Simulation summary

PdPtSi2 [Pmn21], +3% biaxial strain in the (001) plane; PET-OMAD-S (machine-learned potential); strain energy 18.02 meV/atom; average in-plane stress (σ_xx + σ_yy)/2 (tensile > 0) 6.425 GPa
Cd2Zn2S3Se [#156], +0.5% uniaxial deformation along [0001]; DFT (PBEsol); strain energy 0.139 meV/atom; axial stress under uniaxial loading (tensile positive) 0.456 GPa
rock-salt lanthanum arsenide [#225], (001) plane strained biaxially by +1.5%; DFT (PBE); strain energy 6.256 meV/atom; average in-plane stress (σ_xx + σ_yy)/2 (tensile > 0) 2.254 GPa
InGaP2 [#156], +3.6% [1-100]/[11-20] shear strain; DFT (PBE); strain energy 3.659 meV/atom; shear stress τ 1.346 GPa